Simulation summary

Crystal; Symmetry; Case; Functional; Remark; Result
dissociative ionization of gaseous TaHF₃ into TaF₃ + H⁺ + 2 e⁻ by electron impact; -; -; B2GP-PLYP-D3(BJ)//ωB97X-D3(BJ); not checked against measurements; thermochemical threshold energy at 0 K 16.10 eV
substitutional CH on the Se site in freestanding single-layer 1T-PtSe₂; -; -; r2SCAN+rVV10; such values missed their lab check; "transition level above valence band (+1/0) -0.14 eV; transition level below conduction band (+1/0) 1.71 eV; transition level relative to the vacuum level (+1/0) -6.09 eV; transition level above valence band (0/-1) 0.69 eV; transition level below conduction band (0/-1) 0.89 eV; transition level relative to the vacuum level (0/-1) -5.26 eV"
SiH₃F* → SiH₂F* + H* on Mo(111); -; -; RPBE//rev-vdW-DF2; it probably has a faster way to split; "activation barrier from the adsorbed reactant 0.04 eV; energy of the transition state relative to the gas-phase reactant -0.88 eV"
amorphous indium gallium oxide with an atomic In:Ga ratio of 1:1; -; "O atom (bonded to 2 In and 1 Ga; 3.28 Å from the defect) at interstitial H (charge -1; as H on metal; nearest metals In at 1.8 Å, Ga at 2.7 Å, In at 2.8 Å, Ga at 2.9 Å and Ga at 3.1 Å)"; LAK on r2SCAN geometries; "such values missed their lab check; a learned potential made the glass; usually not the lowest form at this charge"; quadrupole coupling C_Q of ¹⁷O 5.28 MHz
amorphous InGaZnO₄ cooled from the melt at 3 K/ps; -; "O atom (bonded to 2 In and 2 Ga; 3.95 Å from the defect) at interstitial H (charge +1; as a hydroxyl; nearest metals Ga at 2.5 Å, Ga at 2.5 Å, In at 2.7 Å, In at 2.7 Å and In at 3.0 Å)"; LAK on r2SCAN geometries; "such values missed their lab check; a learned potential made the glass"; quadrupole coupling C_Q of ¹⁷O 3.71 MHz
amorphous HfO₂ surface bearing 6.7 OH groups per nm²; -; "reaction O-H* + MoCl5 → O-MoCl4* + HCl at a full inhibitor layer of ethanol (bound by EtOH + OH* → C2H5O* + H2O; 5.9 per nm²), cell footprint 1.19 nm², gas pressure set to 10 Pa"; transition-state theory on HSE06-D3(BJ)//r2SCAN+rVV10; "not checked against measurements; from a constrained structure, not a true saddle; one patch of a glass that a learned potential made; with estimated vibrations"; log10 of the reaction probability per collision (400 °C) -7.1
TiI* on TiSi₂(131) (C54 phase, Si/Ti termination, cell with a < b < c); -; -; rev-vdW-DF2; -; "net Bader charge on the adsorbate 0.50 e; work function change on adsorption (one adsorbate per 1.11 nm²) 0.02 eV; highest harmonic wavenumber of the adsorbate 275 cm-1"
TiO₂ (anatase, 8 f.u. cell, 1 Hf in place of Ti); -; -2% biaxially strained (001) film, P4̄2m structure, axes as in the parent anatase cell, taking a ≤ b; PBEsol; "the same calculation in PBEsol on the r2SCAN+rVV10 structure missed its lab check; its symmetry isn't settled"; "optical permittivity along a 6.42; optical permittivity along b 6.42; optical permittivity along c 5.78"
Ruddlesden-Popper Sr₂TiO₄ supercell (4 f.u.) in which Ca replaces 2 of the Sr atoms; -; lowest arrangement found, stress-free, space group Cm, the ideal Ruddlesden-Popper cell's axes a ≤ b, single domain at 0 K and fixed strain; PBEsol; "the same calculation in r2SCAN+rVV10 missed its lab check; its symmetry isn't settled"; "permittivity between fields of ±1 MV/cm (along b) 90.8; polarization induced by 1 MV/cm (along b, in the stiffer sense) 7.06 μC/cm²; energy density stored at 1 MV/cm (along b, in the stiffer sense) 3.33 J/cm³; polarization induced by 1 MV/cm (along b, in the softer sense) 8.85 μC/cm²; energy density stored at 1 MV/cm (along b, in the softer sense) 3.39 J/cm³"
C_O in the TaN(001)/a-HfO₂/TaN(001) stack with 4.8 excess O per nm²; -; 2.0 Å from the outermost atomic plane of the electrode at interface 1, coordinated by 2 Hf and 1 Ta, 8.0×10¹³ cm⁻²; PBEsol; "one site in one model; only its sign was checked against measurements"; shift of the electron barrier (positive if the effective work function rises) 0.08 eV
the gas-phase dissociative electron attachment e⁻ + WOF2 → WF2 + O⁻; -; -; B2GP-PLYP-D3(BJ)//ωB97X-D3(BJ); "not checked against measurements; a ground state's spin is unsure"; thermochemical threshold energy at 0 K 6.24 eV
amorphous indium zinc oxide with an atomic In:Zn ratio of 2:1; -; "In atom (neighbours O at 2.09, 2.13 and 2.15 Å; H at 2.02 Å; nearest metal Zn at 2.96 Å; 1.73 Å from the defect) with the most spin in its sphere at an O vacancy holding one H (charge 0; as H on metal; the missing O was bonded to 3 In; nearest metals In at 1.7 Å, Zn at 2.4 Å, In at 2.5 Å, Zn at 2.5 Å and Zn at 3.2 Å)"; HSE06 on r2SCAN geometries; "a learned potential made the glass; the structure isn't a minimum in HSE06; it may ionize in a larger cell; this form is never the stable one in HSE06"; "net s spin on the atom (in its PAW sphere) 0.124 electrons; net p spin on the atom (in its PAW sphere) 0.102 electrons; net d spin on the atom (in its PAW sphere) 0.006 electrons"
(101̄0) surface of AlN with one NH₂ group bonded to each outermost aluminum and one hydrogen atom to each outermost nitrogen; -; "band of the bend of NH bonded to three Al (the 4th highest in wavenumber of 4 such; one mode per cell) at the reacting site after the step N-H* + SiMe3(NMe2) → N-SiMe3* + HNMe2, supercell cross-section 0.9 nm²"; PBEsol; "not checked against measurements; the product may have lower forms"; infrared intensity (per cell, field normal to the surface) 33 km/mol
third transition state in the aqueous cleavage of the Si-Ge bond of SiH(OH)2-GeH3 (a cluster model of SiGe) by F⁻; -; "3 further explicit waters, etchant at 1 mol/L, associative path; at this point: H transfer"; ωB97M-V/SMD//B3LYP-D4; -; "intrinsic atomic orbital charge on the central Si 1.70 e; intrinsic atomic orbital charge on the leaving Ge -0.10 e"
H interstitial near the Si₄O₅N₂–Si(001) interface; -; interface 1, 0.1 Å deep in Si, 1 bonded N neighbours when charged +1, 1 bonded Si when charged -1; HSE06; "one site in one model; one charge is only metastable; this method missed its lab check; includes rebonding"; "vertical level above valence band of Si (charge 0 to +1) 0.61 eV; relaxation energy after the vertical transition (charge 0 to +1) 0.79 eV; mass-weighted displacement ΔQ between the charge states (+1/0) 6.1 amu^½ Å"
loss of a C atom from CH₂CH(C)C(CCH)CHC* to the Ru(101̄5) surface, leaving CH₂CHC(CCH)CHC* + C*; -; -; rev-vdW-DF2; not checked against measurements; reaction energy (each species adsorbed separately) -1.02 eV
B1 TiC; -; -; RPBE//rev-vdW-DF2; not checked against measurements; "harmonic free energy of formation at 200 °C -0.797 eV/atom; harmonic free energy of formation at 300 °C -0.792 eV/atom; harmonic free energy of formation at 400 °C -0.787 eV/atom"
Ir(211) (stepped surface) with Mo on one top-plane Ir site; -; -; rev-vdW-DF2; this method missed its lab check on pure metals; "substitution energy (Mo taken from solid Mo, Ir returned to solid Ir) -0.57 eV; segregation energy (from the like site 4.6 Å deep, negative if this site is favored) 0.54 eV"
In₀.₂₅Ga₀.₇₅N (101̄0) surface, otherwise clean; -; reaction CH3* + H* → CH4(g) (recombinative desorption) at two bonded surface atoms (Ga-CH3 and N-H), periodic surface cell, 1.39 nm²; HSE06-D3(BJ)//r2SCAN+rVV10; "r2SCAN+rVV10 missed its lab check on barriers; one random arrangement of the alloy"; "activation barrier 2.41 eV; reverse barrier (from the adsorbed products) 1.02 eV"
N on O's site in amorphous Ga-Zn oxide (Ga:Zn = 1:5); -; Fermi level at the conduction band minimum, against ½N2 and ½O2; HISS; "a learned potential made the glass; not checked against measurements, and a related check on crystals missed; a single hole may be bound too weakly"; standard deviation over sites of the formation energy (charge 0) 0.20 eV
2H-WSe2; P63/mmc; Be on W's site, with the pure elements as reservoirs; r2SCAN+rVV10 with HSE06 band edges; "a lower state may be missing; not checked against measurements"; "formation energy with Fermi level in mid gap 3.60 eV; most stable charge with Fermi level in mid gap -1 e"
gaseous SiMe2(NHtBu)⁻; -; singlet, anion of: (tert-butylamido)dimethylsilicon; ωB97X-D3(BJ); -; "Hirshfeld charge on the Si atom -0.08 e; least positive Hirshfeld charge on one methyl ligand -0.28 e; most positive Hirshfeld charge on one methyl ligand -0.27 e; Hirshfeld charge on the tert-butylamido ligand -0.37 e"
addition reaction WOF₄ + NH₃ → W(NH₂)(OH)F₄ in the gas phase; -; -; ωB97X-D3(BJ); -; "Hirshfeld charge on the W in the first reactant 1.01 e; H-N distance (reacting bond in the second reactant) 1.01 Å; H-N Mayer bond order (reacting bond in the second reactant) 1.00"
Pt; Fm3̄m; H adatom on the (111) surface, non-reconstructed (332) vicinal, 12.8 Å terraces separated by close-packed type-B steps with triangular microfacets, H at the step in 2-fold coordination with edge Pt, H–H spacing 8.3 Å along the step; r2SCAN+rVV10 on rescaled PBEsol geometries; not checked against measurements; energy relative to its best terrace site 0.07 eV
amorphous In-Ga oxide (In:Ga = 1:5); -; "Ga atom (bonded to 5 O; 3.99 Å from the defect) at interstitial H (charge +1; as a hydroxyl; nearest metals Ga at 2.4 Å, Ga at 2.5 Å, In at 2.5 Å, Ga at 2.8 Å and Ga at 2.9 Å)"; HSE06 on r2SCAN geometries; "such values missed their lab check; a learned potential made the glass"; quadrupole coupling C_Q of ⁷¹Ga -16.4 MHz
amorphous In₂O₃ (a-In₂O₃); -; In atom (bonded to 6 O at 2.13 to 2.29 Å), non-defective cell, melt-quench realization 2; r2SCAN with semicore states; "such values missed their lab check, which had only other elements; a learned potential made the glass"; quadrupole coupling C_Q of ¹¹⁵In -225 MHz
4H-SiC; -; vacancy-F pair (VC–FC), 4H polytype, charge 0, spin 1/2, on the quasi-cubic site of C and the quasi-cubic site of C, about C1 symmetry, nucleus: C with 4 Si at 1.86 to 1.89 Å, 1.86 Å from the atom with the most spin; DD-PBE0 on HSE06 geometries; -; "isotropic ¹³C hyperfine coupling a 3.22 MHz; axial ¹³C hyperfine coupling b (A∥ = a + 2b) 3.19 MHz; net spin on the atom (in its Voronoi cell) 0.034 electrons"
amorphous fluorinated silicon oxide (SiOF) with 7 at.% fluorine (simulation cell Si₃₆F₈O₆₈); -; reaction Si-F + NH3 → Si-NH2 + HF of one molecule with one Si-F bond, attack at a single representative 1.58 Å bond, on a four-coordinate Si with F at 1.58 Å and O at 1.61, 1.61 and 1.61 Å, departing F bound to 1 Si; PBE0-D3(BJ) on r2SCAN+rVV10 geometries; the glass is a bond-switching model; "calculated gap of the cell at Γ (before the molecule comes) 8.46 eV; calculated gap of the cell at Γ (with the molecule beside it, before it reacts) 8.09 eV; calculated gap of the cell at Γ (at the transition state) 7.92 eV; calculated gap of the cell at Γ (in the product) 6.78 eV"
M-phase (P21/c) Hf₀.₅Zr₀.₅O₂ (100) film with 6 layers of metal ions and vacuum on both sides; -; alternating Hf and Zr planes, 2 NH₃ adsorbed per 27 Å² cell on each surface; LDA on r2SCAN+rVV10 geometries; "not checked against measurements; sensitive to the arrangement of H"; magnitude of the difference between its faces' vacuum levels 0.01 eV
gaseous GeH3(SMe); -; name: (methanethiolato)germane; binary-encounter-Bethe (BEB) theory on Hartree-Fock orbitals with an ωB97M-V threshold; not checked against measurements; "total electron-impact ionization cross section at 10 eV 0.231 Å²; total electron-impact ionization cross section at 12 eV 0.779 Å²; total electron-impact ionization cross section at 15 eV 2.21 Å²; total electron-impact ionization cross section at 20 eV 4.91 Å²; total electron-impact ionization cross section at 30 eV 8.53 Å²; total electron-impact ionization cross section at 50 eV 11.0 Å²"
AlN:Mg,Mo (25 and 8.33 cat%, respectively), layered hexagonal structure with the layers fixed flat; -; σ = 0, single SQS configuration, Al₃₂Mg₁₂Mo₄N₄₈; r2SCAN+rVV10; -; "volume per cation site 20.92 Å³; c/a ratio 1.249; net spin moment of the cell (from a start with parallel spins) -1 μB"
Ti(CH3)2Cp adsorbed on Si-terminated TiSi(210) (axes b < c < a); -; -; RPBE//rev-vdW-DF2; the same calculation in rev-vdW-DF2 missed its lab check; formation energy (against Ti(s), CH4(g) and H2(g)) 6.99 eV